DFT results

r²SCAN+rVV10 predicts that SiHCl3 adsorbed on hydroxylated rutile SnO2(110), with 4.7 terminal OH and 4.7 bridging OH per nm² (molecularly adsorbed at 0.78 per nm²) has a shortest nonbonded distance from adsorbate Cl to surface H of 2.74 Å, a largest change in Si-Cl bond length on adsorption of 0.007 Å and a largest change in Si-H bond length on adsorption of -0.007 Å.
r²SCAN+rVV10 gives SiMe2Cl2 adsorbed on Si(111), with one H on each top Si atom (molecularly adsorbed at 0.87 per nm²) a shortest nonbonded distance from adsorbate Cl to surface H of 3.11 Å.